formula	space group	functional	V/N [Å^3/atom]
Ga2TeS4	C2/m	rVV10	24.2